Calculated properties

ordered Hf0.5Ti0.5MoSi2 (Pm) | DFT-PBEsol | energy of formation -0.55 eV per atom
Li6TeO6 (R-3), +3.6% biaxial strain in the (0001) plane, other dimensions held | GLLB-SC | mean electron mass 0.84 electron masses
InGaBi2 (P4/mmm) | DFT-r2SCAN | volume 27.5 Å³ per atom
ordered Ga0.5Al0.5P (P-4m2) | DFT-r2SCAN (remark: doubtful: it includes the strain energy of another functional's geometry) | energy of formation -0.63 eV per atom
ordered MgGe0.5Si0.5O3 (R3) | GW (G0W0 from PBE) | calculated smallest direct gap 7.281 eV
Co8WTaTi2 (R3m), +1% biaxial strain in the (0001) plane | DFT-PBE | volume 12.4 Å³ per atom
AlGaInAs3 (P3m1) | DFT-PBEsol | elastic constant C33 129.9 GPa | elastic constant C44 30.86 GPa | Poisson's ratio (Hill average) 0.270 | Vickers hardness (empirical estimate) 5.293 GPa | longitudinal speed of sound in a polycrystal 4.752 km/s | transverse speed of sound in a polycrystal 2.667 km/s
ordered Ge0.9Si0.1 (I-4m2), +3.6% shear strain between [001] and [100] | DFT-PBEsol | mean distance to the nearest neighbour 2.424 Å | shortest distance from Ge to its first shell of neighbours 2.397 Å | longest distance from Ge to its first shell of neighbours 2.473 Å
Sn2Au3Pd (C2/m) | DFT-PBE | shortest distance from Pd to its first shell of neighbours 2.783 Å | longest distance from Pd to its first shell of neighbours 3.469 Å
BiGa (F-43m), on the lattice of GaSb | DFT (LDA) | shear modulus (Hill average) 23.14 GPa | Young's modulus (Hill average) 62.70 GPa | elastic constant C11 91.93 GPa | elastic constant C12 61.84 GPa | elastic constant C44 30.89 GPa | Poisson's ratio (Hill average) 0.355
ordered PbS0.25Se0.25Te0.5 (C2/m) | SevenNet-0 (machine-learned potential) | lowest optical phonon at the zone centre (negative if imaginary) 29.36 cm⁻¹
Al3As2Sb (I-4m2) | PET-MAD-S 1.6 (machine-learned potential) | energy of formation -0.47 eV per atom
GeNb3C3Sn (P3m1) | rVV10 | density of states within about 0.2 eV of the Fermi level 0.493 states/eV per atom
zinc-blende GaSb (F-43m), +1% uniaxial strain along [001] | MACE-MPA-0 (machine-learned potential) | volume 29.9 Å³ per atom
YScO3 (P63/mmc), +3% biaxial strain in the (0001) plane | LAK | energy relative to the unstrained cell 20.54 meV/atom | mean in-plane stress, positive in tension 7.671 GPa
SnMn3 (I4/mmm) | DFT-PBEsol | calculated band gap 0.00 eV [measured: SnMn3 (P63/mmc): band gap = 0 eV (a metal, no gap)]